DFT results

| compound | space group | case | functional | remark | result |
|---|---|---|---|---|---|
| zinc-blende GaAs | F-43m | C on Ga's site, neutral, 1 unpaired electron, 1e20 defects/cm³ | PBEsol (partly with r²SCAN force constants) + T-matrix and Boltzmann transport | the same calculation in r2SCAN missed its lab check; leaves out scattering by the defect's spin or reorientation; the change in the bonds probably reaches beyond the atoms calculated; from a small supercell, whose images affect the defect strongly | lattice thermal conductivity at room temperature with defect scattering from the mass difference only 31.0 W/m·K; lattice thermal conductivity κL at room temperature including only the force-constant perturbation of the defect 27.4 W/m·K |
| clean Mo(110) | - | HfCl4 adsorbed on a full inhibitor layer of butanal (bound by butanal → C4H7O* + ½ H2; 5.9 per nm²), less one molecule per cell,, 1.54 nm² cell | rev-vdW-DF2//r²SCAN+rVV10 | not checked against measurements; the adsorbed precursor has a lower state, perhaps behind a barrier | molecular adsorption energy (negative if bound) -0.36 eV |
| α-cristobalite SiO2(101) surface with 4.9 single silanol groups per nm² | - | surface O atom (bonded to Si, and to Hf of the adsorbate; 0.3 Å below the adsorbate-free surface's top heavy atom) beside the adsorbed product of the step O-H* + Hf(NEt2)4 → O-Hf(NEt2)3* + HNEt2, coverage 0.61 per nm² | r²SCAN ΔSCF on r²SCAN+rVV10 geometries | its lab check passed, but had no case like this; the product may have lower forms | EB(O 1s) (adsorbate-free surface E_vac = 0, calibrated to one experimental line) 536.25 eV; EB(O 1s) − EB(substrate O 1s) -1.72 eV; initial-state contribution to the O 1s core-level shift relative to the substrate peak -1.00 eV; O 1s core-level shift from the substrate line (final-state part only) -0.72 eV |
| gaseous InMe(NHMe) | - | name: methyl(methylamido)indium | ωB97M-V without VV10//ωB97X-D3(BJ) | - | total dipole moment 0.18 D |
| 2H-molybdenum ditelluride | P6_3/mmc | phosphorus at the molybdenum position (P_Mo) | HSE | this method missed its lab check on levels | ZPL for capture of a valence-band hole (initial charge state -1) 0.64 eV; reorganisation energy λ for hole capture by a centre of charge -1 0.10 eV; mean phonon energy of the q → q + 1 hole-capture transition with q = -1 17 meV; lower-bound Huang-Rhys factor for capture of a hole by the defect with charge -1 5.8; crossing-point barrier for nonradiative multiphonon hole capture by the center in charge state -1 0.76 eV; photoluminescence peak energy for radiative recombination of a valence-band hole with the defect in charge state -1 0.54 eV |
| Br atom transfer from adsorbed AlH3Br to the Al-terminated Al3Ti(110) surface, leaving AlH3* | - | - | rev-vdW-DF2 | this method puts whole depositions too far uphill | energy of reaction with all species adsorbed separately 0.09 eV |
| zincblende silicon carbide | - | fluorine at the carbon position (F_C), 3C polytype, charge +2, spin 1/2, about C3v symmetry, nucleus: Si with 3 C at 1.81 to 1.82 Å, with the most spin, mean of 3 alike | PBEsol on HSE06 geometries | probably depends on the cell's size | Voronoi atomic spin population ρ 0.076 electrons |
| the reaction SiH3N(C(CH3)(NCH(CH3)2))(CH(CH3)2)* → SiH2N(C(CH3)(NCH(CH3)2))(CH(CH3)2)* + H* on Si-terminated CoSi2(111) | - | - | rev-vdW-DF2 | not checked against measurements | energy of reaction with all species adsorbed separately -1.47 eV |
| gas-phase reaction HfI4 + Si(OCH3)(OSiH3)3 → Hf(CH3O)I3 + SiI(OSiH3)3 | - | second reactant: a molecular model of a methoxy group; surface modeled: silica | CCSD(T)//ωB97X-D3(BJ) | not checked against measurements | ΔrH(298 K) 18.4 kJ mol⁻¹ |
| the gas-phase dissociative electron attachment e⁻ + Al(acac)3 → Al(acac)2⁻ + acac | - | acac: acetylacetonato | r²SCAN-D4//ωB97X-D3(BJ) | not checked against measurements; a ground state's spin is unsure | thermochemical threshold Eth(0 K) 3.21 eV |
| solid Pr(C2H12B2N)3 (C2H12B2N has SMILES [BH3-][N+]([BH3-])(C)C) | - | chain structure, space group P21/c, 4 formula units per primitive cell | rev-vdW-DF2 | - | crystal density 1.254 g/cm^3; unique-axis cell parameter 10.777 Å |
| amorphous InGaZnO4 quenched at 3 K/ps | - | O atom (bonded to 2 In and 1 Ga; 2.66 Å from the defect) at an O vacancy holding one H (charge -1; as H on metal; the missing O was bonded to 1 In and 2 Ga; nearest metals Ga at 1.6 Å, In at 1.6 Å, Ga at 2.2 Å, In at 3.1 Å and Ga at 3.6 Å) | r²SCAN | not checked against measurements; a learned potential made the glass; metals trap two of the electrons, and in HSE06 such forms are almost never as stable as charge +1; without the cell's charged background, about 0.2 eV higher per unit of positive charge; with the core hole its sign may differ | O 1s binding energy shift without final-state effects, relative to the O average in the defect-free film -0.78 eV; O 1s BE shift (initial state only, same atom, defective minus pristine) -0.34 eV |
| amorphous oxide with a metal composition of In:Ga:Zn = 3:1:1 | - | O atom (bonded to 2 In, 1 Ga and 1 Zn; 3.04 Å from the defect) at an O vacancy holding two H (charge 0; as two H on metals; the missing O was bonded to 1 In and 3 Zn; nearest metals Zn at 1.9 Å, Zn at 2.1 Å, In at 2.1 Å, Zn at 2.8 Å and Zn at 3.3 Å) | LAK on r²SCAN geometries | such values missed their lab check; a learned potential made the glass | C_Q (e²qQ/h) of ¹⁷O 2.14 MHz |
| amorphous oxide with a metal composition of In:Ga:Zn = 1:1:2 | - | Zn atom (neighbours O at 1.98, 1.98, 2.00 and 2.27 Å; nearest metal Ga at 2.83 Å; 2.04 Å from the defect) at an O vacancy (charge +1; the missing O was bonded to 1 In and 2 Zn; nearest metals Zn at 2.0 Å, Zn at 2.3 Å, In at 2.3 Å, Ga at 3.3 Å and Ga at 3.5 Å) | HSE06 on r²SCAN geometries | not checked against measurements; a learned potential made the glass; it may ionize in a larger cell; the isotropic part lacks core polarization; this form is never the stable one in HSE06 | zinc-67 isotropic hyperfine constant 68.2 MHz; smallest-magnitude principal component of the zinc-67 hyperfine interaction 66.4 MHz; principal ⁶⁷Zn hyperfine coupling constant of intermediate magnitude 67.2 MHz; principal ⁶⁷Zn HFCC (largest in magnitude) 70.9 MHz |
| Cl-passivated 2×1 Si(100) surface with each dimer atom capped by a single Cl | - | recoil ejection of Cl from the surface, kick along the outward normal to the Cl atom, which has 1 Cl-Si bond to the surface and is outermost, 1.18 nm² cell at 0 K, one trajectory after a recoil of 5.107 eV | r²SCAN molecular dynamics | - | maximum attractive force on the departing Cl atom 2.74 eV/Å; vertical rise Δz of Cl at maximum force 0.60 Å; off-normal flight angle at the point of Cl escape 21 degrees; parallel kinetic energy E∥ of Cl on clearing the surface 0.07 eV; lattice kinetic energy as the departing Cl atom clears the slab 0.35 eV; maximum displacement magnitude among slab atoms when the Cl recoil has just cleared the surface 0.26 Å |
| bare rutile SnO2(110) | - | Mo atom (in ClMoO2; bonded to 2 O and Cl, and to 3 O of the surface) of the adsorbed product of the step MoO2Cl2 → MoO2Cl* + Cl*, coverage 0.78 per nm² | r²SCAN on r²SCAN+rVV10 geometries | the product may have lower forms | net Bader charge of the molybdenum atom in the ground state 2.65 e |
| methyl-terminated OSG (SiCOH) with Me/Si ≈ 0.67 (Si27C18O45H54 cell) | - | reaction Si-O + CH3OH → Si-OCH3 + H-O of one molecule with one Si-O bond, at one 1.62 Å bond picked as typical, with the attacked Si bonded to 3 O and 1 C, and the leaving O to 2 Si at an angle of 150° to the bond | transition-state theory on r²SCAN+rVV10 | not checked against measurements; the glass is a bond-switching model; may be several orders of magnitude too high; no tunnelling or back reaction | base-10 logarithm of the unimolecular rate constant in s⁻¹ for reaction of the pre-reactive complex at 25 °C -15.6; log10 of the rate in s⁻¹, normalized per bond, at the equilibrium gas loading for 1 bar and 25 °C -17.4 |
| β-silicon nitride | - | titanium in an interstitial position (Ti_i), net spin 2 μB at charge 0 and 1 μB at charge -1, in a metastable form at charge -1 | DD-r²SCAN + one-dimensional multiphonon theory with HSE06 coupling | one charge is never the lowest (negative U); such values missed their lab check badly, and real capture can be far faster | direct multiphonon electron capture cross-section at room temperature, charge state 0 1.3e-16 cm² |
| clean W(110) | - | C atom (bonded to O and Mo; one of 3 alike) of intact adsorbed Mo(CO)6, coverage 0.88 per nm² | r²SCAN ΔSCF on r²SCAN+rVV10 geometries | its lab check passed, but had no case like this; at best metastable, as a reacted form is lower | carbon 1s electron binding energy below the Fermi level after calibration against a single experimental peak 286.05 eV |
| F⁻ formation from gaseous C2F3Br by electron-induced ion-pair dissociation, leaving CF2CBr⁺ | - | parent molecule: bromotrifluoroethylene | CCSD(T)//ωB97X-D3(BJ) | not checked against measurements; a ground state's spin is unsure | thermochemical threshold Eth(0 K) 10.88 eV |
| CH2OH* → HCHO* + H* on Ir(211) | - | - | r²SCAN+rVV10//rev-vdW-DF2 | not checked against measurements | energy of reaction with all species adsorbed separately -0.51 eV |
| amorphous oxide with a metal composition of In:Ga:Zn = 1:3:2 | - | O atom (neighbours Ga at 1.84 Å (which has 4 O), Ga at 1.86 Å (4 O), In at 2.16 Å (6 O)), defect-free, quenched sample 4, 1 eV broadening, energy scale calibrated to ZnO's measured peak | r²SCAN with half a core hole | such values missed their lab check; a learned potential made the glass | O K-edge XANES onset energy at σ = 0.25 Mb 532.42 eV; centre of gravity of the oxygen K-edge X-ray absorption spectrum over 528–548 eV 539.43 eV; O K-edge XANES peak energy (peak 1 of 3) 534.2 eV; O K-edge NEXAFS peak energy (2nd peak out of 3) 539.0 eV; energy of the 3rd of 3 peaks in the O K-edge XAS spectrum 546.8 eV |
| removal of one neutral chlorine atom from gaseous Ge(SiCl3)Cl3⁻ to leave Ge(SiCl3)Cl2⁻ | - | - | ωB97M-V//ωB97X-D3(BJ) | not checked against measurements | dissociation energy D_0 1.95 eV |
| amorphous oxide with a metal composition of In:Ga:Zn = 1:4:1 | - | O atom (bonded to 1 Ga and 3 Zn at 1.89 to 2.12 Å), defect-free, quenched sample 1 | HSE06 on r²SCAN geometries | such values missed their lab check; a learned potential made the glass | C_Q (e²qQ/h) of ¹⁷O -1.96 MHz |
| single gold adatom at an A-type step, with its square microfacet, on Co(0001) | - | - | transition-state theory on RPBE | the same calculation in r2SCAN+rVV10 missed its lab check on barriers; only a scale, as the barrier is under 3 kT | k_terrace per path for hopping (T = 100 °C) 8e+10 s⁻¹; k_terrace per path for hopping (T = 250 °C) 1.6e+11 s⁻¹; k_terrace per path for hopping (T = 400 °C) 2.4e+11 s⁻¹ |
| monoclinic ZrO2 | P21/c | interstitial Ti | r²SCAN with HSE06 band edges | a lower state may be missing; less sure for a partly filled d or f shell; the host's gap may be too narrow | (+3/+2) level relative to the valence band maximum 3.10 eV; (+3/+2) level's depth below the conduction band minimum 2.11 eV; (+2/+1) level relative to the valence band maximum 3.93 eV; (+2/+1) level's depth below the conduction band minimum 1.27 eV |
| zinc-blende InP | F-43m | Mn on In's site, charge -1, 5 unpaired electrons | HSE | - | isotropic on-site force constant of Mn 6.9 eV/Å² |
| gas-phase electron-impact dissociative ionization WFCl2 + e⁻ → Cl⁺ + WFCl + 2e⁻ | - | - | B2GP-PLYP-D3(BJ)//ωB97X-D3(BJ) | not checked against measurements; includes a large, rough spin-orbit shift; a ground state's spin is unsure | thermochemical threshold Eth(0 K) 17.08 eV |
| gallium zinc oxide (amorphous, 1 Ga per 1 Zn) | - | O atom (neighbours Ga at 1.83 Å (which has 4 O), Zn at 2.00 Å (4 O), Zn at 2.04 Å (4 O), Ga at 2.21 Å (4 O); 3.37 Å from the defect) at an O vacancy (charge +1; the missing O was bonded to 2 Ga and 1 Zn; nearest metals Ga at 1.8 Å, Zn at 2.0 Å, Ga at 2.7 Å, Ga at 3.5 Å and Ga at 3.6 Å) | r²SCAN | not checked against measurements; a learned potential made the glass; this form is never the stable one in HSE06 | ¹⁷O isotropic hfcc -41.3 MHz; smallest-magnitude principal component of the oxygen-17 hyperfine interaction -33.3 MHz; intermediate-magnitude principal value of the ¹⁷O hyperfine tensor -33.4 MHz; ¹⁷O hyperfine principal value (largest in magnitude) -57.2 MHz |
| monoclinic (P21/c) Hf0.5Zr0.5O2 with Sc on 6.25% of the cation sites and compensating vacancies on 1.56% of the O sites | - | clamped to the polar phase's (111) plane at -1% biaxial strain, in its own lowest orientation, one quasi-random Hf15Zr15Sc2O63 cell | r²SCAN+rVV10 | the monoclinic phase is strongly distorted | ECN(Sc) 5.8; average bond length of Sc 2.123 Å; ECN(Hf) 6.3; average bond length of Hf 2.113 Å; ECN(Zr) 6.3; average bond length of Zr 2.128 Å |
| HfF4(100) | - | ligand transfer F* + Hhfac → hfac* + HF, which hands hfac to a top Hf atom (originally bonded to 6 F), 1.52 nm² cell | RPBE//r²SCAN+rVV10 | r2SCAN+rVV10 missed its lab check on barriers | Ea from the adsorbed state 0.61 eV; transition-state energy relative to the separated reactants 0.93 eV; reverse barrier height referenced to the adsorbed products 0.27 eV; effective activation energy Ea,eff (largest uphill climb from any state to a later one, desorption included) 0.93 eV |
| amorphous oxide with a metal composition of In:Ga:Zn = 1:3:6 | - | O atom (of a hydroxyl; neighbours Zn at 2.03 Å (which has 4 O), Zn at 2.11 Å (5 O), In at 2.28 Å (5 O); H at 1.002 Å; 1.0 Å from the defect) at interstitial H (charge +1; as a hydroxyl; nearest metals Zn at 2.4 Å, Zn at 2.5 Å, Zn at 2.7 Å, Ga at 2.9 Å and In at 2.9 Å) | r²SCAN with a full core hole | such values missed their lab check; a learned potential made the glass | change in oxygen K-edge X-ray absorption onset energy from that of the same atom without the defect 2.14 eV; O K-edge XAS centroid shift vs. the same atom in the defect-free structure 0.97 eV |